First-principles data

AlY2Zn2 (space group P4/mbm, tetragonal) was studied in HSE12, where its density of electronic states g(E) within roughly 0.2 eV on either side of the Fermi level equals 0.534 states/eV per atom.
Within HSE06, an InNTi3(100) slab (space group C2/m, monoclinic) (8.9 Å thick layer) is found to have a density of electronic states g(E) within roughly 0.2 eV on either side of the Fermi level of 0.582 states/eV per atom.
Within r2SCAN, a MgN2V(11-20) slab (space group R-3m, rhombohedral) (5.8 Å thick layer) is found to have a density of electronic states g(E) within roughly 0.2 eV on either side of the Fermi level of 0.211 states/eV per atom, an electron spin polarization in an energy window around E_F of 97.85 % and a largest local magnetic moment (spin contribution) of 0.870 Bohr magnetons.
Within PBEsol, a Cu2Ge3Sr3(010) slab (space group Cmcm, orthorhombic) (11.4 Å thick layer) is found to have a density of electronic states g(E) within roughly 0.2 eV on either side of the Fermi level of 0.731 states/eV per atom.
Within LDA+SOC, a RuVW(100) slab (space group P4/nmm, tetragonal) (4.5 Å thick layer) is found to have a density of electronic states g(E) within roughly 0.2 eV on either side of the Fermi level of 0.961 states/eV per atom, a largest local magnetic moment (spin contribution) of 0.514 Bohr magnetons and a maximum absolute site-resolved orbital moment m_orb of 0.013 Bohr magnetons.
The (001) surface of V2Mo2C3 (space group C2/m) (5.1 Å film) was studied in mBEEF, where its density of electronic states g(E) within roughly 0.2 eV on either side of the Fermi level equals 0.543 states/eV per atom.
a Co5Ge3(10-11) slab (space group P63/mcm, hexagonal) (9.3 Å thick layer) was studied in PBEsol, where its density of electronic states g(E) within roughly 0.2 eV on either side of the Fermi level equals 1.066 states/eV per atom, its electron spin polarization in an energy window around E_F equals -49.58 % and its largest local magnetic moment (spin contribution) equals 1.376 Bohr magnetons.
a CoRu3(0001) slab (space group P63/mmc, hexagonal) (4.2 Å thick layer) was studied in MS0, where its density of electronic states g(E) within roughly 0.2 eV on either side of the Fermi level equals 1.048 states/eV per atom, its electron spin polarization in an energy window around E_F equals -16.32 % and its largest local magnetic moment (spin contribution) equals 1.715 Bohr magnetons.
Within LDA, Al4NiPt2 (space group R-3m, rhombohedral) is found to have a density of electronic states g(E) within roughly 0.2 eV on either side of the Fermi level of 0.398 states/eV per atom.
an Al4CuPdY2(010) slab (space group Amm2, orthorhombic) (6.4 Å thick layer) was studied in HSE06, where its density of electronic states g(E) within roughly 0.2 eV on either side of the Fermi level equals 0.594 states/eV per atom.
Within r²SCAN+SOC, an ordered PtGe0.5Sn0.5(100) slab (space group Pmmn, orthorhombic) (6.0 Å thick layer) is found to have a density of electronic states g(E) within roughly 0.2 eV on either side of the Fermi level of 0.390 states/eV per atom.
Cu4HfY (space group P4/mmm, tetragonal) was studied in SG4, where its density of electronic states g(E) within roughly 0.2 eV on either side of the Fermi level equals 0.442 states/eV per atom.
Within HISS, a (100)-oriented slab of NiS2 (nickel disulfide) (roughly 9 Å in thickness, outermost S sites occupied by Se) is found to have a density of electronic states g(E) within roughly 0.2 eV on either side of the Fermi level of 0.494 states/eV per atom.
The (101) surface of Ti2WGe2 (space group P4/mbm) (12.3 Å film) was studied in HSE06, where its density of electronic states g(E) within roughly 0.2 eV on either side of the Fermi level equals 0.376 states/eV per atom.
a MnTi2V2(101) slab (space group I4/mmm, tetragonal) (11.8 Å thick layer) was studied in WC, where its density of electronic states g(E) within roughly 0.2 eV on either side of the Fermi level equals 1.274 states/eV per atom.
B2CaCo2N (space group I4/mmm, tetragonal) was studied in rMS-RPBEl, where its density of electronic states g(E) within roughly 0.2 eV on either side of the Fermi level equals 0.479 states/eV per atom, its electron spin polarization in an energy window around E_F equals -61.68 % and its largest local magnetic moment (spin contribution) equals 0.551 Bohr magnetons.
Within r2SCAN, an InPt3(0001) slab (space group P63/mmc, hexagonal) (6.9 Å thick layer) (remark: doubtful) is found to have a density of electronic states g(E) within roughly 0.2 eV on either side of the Fermi level of 1.003 states/eV per atom.
Within vdW-DF-cx, PdAu2Sn6 (space group C2/m) is found to have a density of electronic states g(E) within roughly 0.2 eV on either side of the Fermi level of 0.408 states/eV per atom.
Within mBEEF, a hexagonal vanadium diboride(10-11) slab (3.9 Å thick layer) is found to have a density of electronic states g(E) within roughly 0.2 eV on either side of the Fermi level of 0.311 states/eV per atom.
A (010)-oriented slab of Al2Cu2Ni (~7 Å slab cut parallel to {001} of the tetragonal parent structure, with In occupying the outermost Al sites) was studied in LDA (remark: doubtful), where its density of electronic states g(E) within roughly 0.2 eV on either side of the Fermi level equals 0.418 states/eV per atom.
Within PBEsol+SOC, Cl6Cu2Mo (space group R-3, rhombohedral) is found to have a density of electronic states g(E) within roughly 0.2 eV on either side of the Fermi level of 0.477 states/eV per atom, a largest local magnetic moment (spin contribution) of 1.761 Bohr magnetons and a maximum absolute site-resolved orbital moment m_orb of 0.065 Bohr magnetons.
a Fe5ScTa4(101) slab (space group P4/mmm, tetragonal) (8.9 Å thick layer) was studied in rev-vdW-DF2, where its density of electronic states g(E) within roughly 0.2 eV on either side of the Fermi level equals 0.958 states/eV per atom, its electron spin polarization in an energy window around E_F equals 17.62 % and its largest local magnetic moment (spin contribution) equals 1.863 Bohr magnetons.
Within MVS, the (100) surface of RhPt8Pd2 (space group C2/m) (6.8 Å film) is found to have a density of electronic states g(E) within roughly 0.2 eV on either side of the Fermi level of 1.378 states/eV per atom.
Within HSE06, the (10-10) surface of CaAuAl (space group P-62m) (18.5 Å film) is found to have a density of electronic states g(E) within roughly 0.2 eV on either side of the Fermi level of 0.347 states/eV per atom.